DFT results

Within PBEsol, a single Ru adatom on two layers of pseudomorphic Co on Rh(111) (remark: functionals disagree on its spin; the added element's arrangement is assumed) is found to have a distance to the nearest Co atom (at the easiest hop's saddle) of 2.26 Å, a height above the clean surface's outermost atom (at the easiest hop's saddle) of 1.58 Å, a Bader charge (at the easiest hop's saddle) of -0.17 e and a magnitude of its Hirshfeld spin moment (at the easiest hop's saddle) of 1.87 μB. an adsorbed Au monomer on compressively strained Co(0001) (1.5%, biaxial) was studied in RPBE, where its distance to the nearest Co atom (at the easiest hop's saddle) equals 2.54 Å, its height above the clean surface's outermost atom (at the easiest hop's saddle) equals 2.18 Å, its Bader charge (at the easiest hop's saddle) equals -0.31 e and its magnitude of its Hirshfeld spin moment (at the easiest hop's saddle) equals 0.09 μB.